First-principles data

HfMnN2 [I4_1/amd]; r2SCAN meta-GGA; interband ε2 (3 eV): 3.7; interband ε2 (5 eV): 6.3